First-principles data

## Ca-Zr co-doped h-BN-like AlN (16.7% Ca, 16.7% Zr of cation sites), constrained to be planar, clamped to the wurtzite phase's (0001) plane at -2% biaxial strain, one quasi-random Al32Ca8Zr8N48 cell
LDA results
remark: not checked against measurements
energy relative to the wurtzite film: 386.2 meV per formula unit

## layered hexagonal (held flat) AlN with Zn on 16.7% of the cation sites and Zr on 16.7% of the cation sites, clamped to the wurtzite phase's (0001) plane at -2% biaxial strain, one quasi-random Al32Zn8Zr8N48 cell
r²SCAN results
remark: not checked against measurements
energy relative to the wurtzite film: 444.9 meV per formula unit